MoZrW₂Te₈ (space group Pm) by DFT-LDA -> near-Fermi-level density of states (DOS, window half-width ≈ 0.4 eV) 0.423 states/eV per atom
AgScGe (space group P31m), neutral interstitial silver (Agᵢ), 27-atom supercell by DFT (PBEsol) -> near-Fermi-level density of states (DOS, window half-width ≈ 0.4 eV) 0.357 states/eV per atom
L12 Sn₃La (space group Pm-3m), yttrium replacing lanthanum (YLa), 1 out of 8 by DFT (PBE) -> near-Fermi-level density of states (DOS, window half-width ≈ 0.4 eV) 0.554 states/eV per atom
PdTeSe (space group P3m1), bromine replacing selenium (BrSe) (site 1 of 3), 1 out of 12 by optB88-vdW -> near-Fermi-level density of states (DOS, window half-width ≈ 0.4 eV) 0.480 states/eV per atom
MoTaSe₃Te (space group P3m1), vanadium replacing tantalum, 1 out of 4 by vdW-DF2 (remark: doubtful: the cells may differ in a second way, such as a distortion that only some of them made, so their differences needn't come from the stated change) -> near-Fermi-level density of states (DOS, window half-width ≈ 0.4 eV) 0.341 states/eV per atom
Na4MgAu (space group I422), Li substituting for Mg, 1 in 4 by DFT (PBEsol) -> near-Fermi-level density of states (DOS, window half-width ≈ 0.4 eV) 0.389 states/eV per atom
T2-V₅B₂Si, niobium replacing vanadium (Nb_V) (14-fold site), 10% Nb doping by vdW-DF2 -> near-Fermi-level density of states (DOS, window half-width ≈ 0.4 eV) 0.528 states/eV per atom
NbTiSr₂O₆ (space group P4/mmm), neutral oxygen vacancy (VO) (next to 2 Ti), 30-atom supercell by DFT-LDA -> near-Fermi-level density of states (DOS, window half-width ≈ 0.4 eV) 0.307 states/eV per atom
ordered Ta₀.₆Nb₀.₄C (space group C2/m), neutral tantalum-on-niobium antisite defect (TaNb), 30-atom supercell by DFT (PBE) -> near-Fermi-level density of states (DOS, window half-width ≈ 0.4 eV) 0.324 states/eV per atom
VZrSe₄ (space group Pc), neutral interstitial vanadium, 24-atom supercell by AM05 -> near-Fermi-level density of states (DOS, window half-width ≈ 0.4 eV) 0.451 states/eV per atom, spin polarization around the Fermi energy 71.94 %, cell spin magnetic moment 8.835 μ_B, maximum spin magnetic moment on a single atom 2.133 μ_B
Pt₄TiZr₃Si₄ (space group Pm), nickel replacing platinum (NiPt) (site 4 of 4), 1 out of 8 by DFT (PBEsol) (remark: doubtful: the average over energy may be far from the value at the Fermi level itself, and can even change the other way) -> near-Fermi-level density of states (DOS, window half-width ≈ 0.4 eV) 0.357 states/eV per atom
NbSi2C3 (space group P3m1), B substituting for C (next to 1 Nb and 3 Si), 1 in 12 by rSCAN -> near-Fermi-level density of states (DOS, window half-width ≈ 0.4 eV) 0.306 states/eV per atom
TiTaSi4 (space group P-1) by DFT (PBE) -> near-Fermi-level density of states (DOS, window half-width ≈ 0.4 eV) 0.418 states/eV per atom
Ti₂NiCoO₆ (space group R3) by DFT-LDA -> near-Fermi-level density of states (DOS, window half-width ≈ 0.4 eV) 0.526 states/eV per atom, spin polarization around the Fermi energy -88.69 %, maximum spin magnetic moment on a single atom 2.472 μ_B
Sn₃AgAu₂ (space group P-6m2) by DFT (PBEsol) -> near-Fermi-level density of states (DOS, window half-width ≈ 0.4 eV) 0.340 states/eV per atom
PtRh (space group R-3m) by DFT (PBEsol) -> near-Fermi-level density of states (DOS, window half-width ≈ 0.4 eV) 1.550 states/eV per atom
L10 PdPt, -0.75% biaxial strain in the (001) plane by DFT (PBE) (remark: doubtful) -> near-Fermi-level density of states (DOS, window half-width ≈ 0.4 eV) 1.580 states/eV per atom
IrPdSi2 (space group Pmm2), Ga substituting for Si (site 4 of 6), 8.33% Ga by r2SCAN meta-GGA -> near-Fermi-level density of states (DOS, window half-width ≈ 0.4 eV) 0.287 states/eV per atom
Ga₄Ti₂Zr (space group I4/mmm), neutral gallium vacancy (VGa), 28-atom supercell by DFT (PBEsol) -> near-Fermi-level density of states (DOS, window half-width ≈ 0.4 eV) 0.752 states/eV per atom
MoVS₂Se₂ (space group P-6m2) by MS2 -> near-Fermi-level density of states (DOS, window half-width ≈ 0.4 eV) 0.130 states/eV per atom, spin polarization around the Fermi energy -13.74 %, maximum spin magnetic moment on a single atom 0.993 μ_B
IrLaGe₃ (space group I4mm), gallium replacing germanium (GaGe) (4-fold site), 6.67% Ga doping by r2SCAN meta-GGA -> near-Fermi-level density of states (DOS, window half-width ≈ 0.4 eV) 0.293 states/eV per atom
CaIrO3 (space group Cmcm), neutral O vacancy (4-fold site), 30-atom cell by DFT (PBE) -> near-Fermi-level density of states (DOS, window half-width ≈ 0.4 eV) 0.518 states/eV per atom, spin polarization around the Fermi energy -8.95 %, maximum spin magnetic moment on a single atom 0.354 μ_B
Si₇C (space group Amm2), magnesium replacing silicon (MgSi) (site 5 of 5), 1 out of 28 by DFT (PBE) -> near-Fermi-level density of states (DOS, window half-width ≈ 0.4 eV) 0.150 states/eV per atom
ordered Sn₀.₅Ge₀.₅ (space group P6₃mc) by DFT (PBE) -> near-Fermi-level density of states (DOS, window half-width ≈ 0.4 eV) 0.077 states/eV per atom
CdO (space group Fm-3m) by LAK -> near-Fermi-level density of states (DOS, window half-width ≈ 0.4 eV) 0.124 states/eV per atom
Al₃NiCoIr (space group P4mm), neutral nickel vacancy (VNi), 24-atom supercell by r2SCAN meta-GGA -> near-Fermi-level density of states (DOS, window half-width ≈ 0.4 eV) 0.305 states/eV per atom, spin polarization around the Fermi energy 17.25 %, cell spin magnetic moment 2.1 μ_B, maximum spin magnetic moment on a single atom 0.790 μ_B
GaZn₂Li₂Sb (space group Pm) by DFT (PBE) -> near-Fermi-level density of states (DOS, window half-width ≈ 0.4 eV) 0.186 states/eV per atom
SnWSe₄ (space group P-6m2), vanadium replacing tin, 1 out of 4 by PBE+D3(BJ) -> near-Fermi-level density of states (DOS, window half-width ≈ 0.4 eV) 0.316 states/eV per atom, spin polarization around the Fermi energy 5.76 %, cell spin magnetic moment 0.429 μ_B, maximum spin magnetic moment on a single atom 0.487 μ_B
GeSi₄C (space group P3m1), neutral silicon vacancy (VSi) (site 4 of 4), 24-atom supercell by GFN1-xTB (tight binding) -> near-Fermi-level density of states (DOS, window half-width ≈ 0.4 eV) 0.307 states/eV per atom
MoPtTe₄ (space group P-6m2) by rev-vdW-DF2 -> near-Fermi-level density of states (DOS, window half-width ≈ 0.4 eV) 0.452 states/eV per atom
NbTaAsP (space group Imm2), germanium replacing arsenic (GeAs), 1 out of 9 by DFT (PBE) -> near-Fermi-level density of states (DOS, window half-width ≈ 0.4 eV) 0.265 states/eV per atom
NbSSe (space group P-6m2), neutral Nb vacancy (next to 6 Se), 24-atom cell by DFT-LDA (remark: doubtful) -> near-Fermi-level density of states (DOS, window half-width ≈ 0.4 eV) 0.588 states/eV per atom